## CoNi4Si10 (space group Immm), under biaxial strain of -3% in the (100) plane, other dimensions fixed
PBEsol results
calculated electronic band gap: 0.00 eV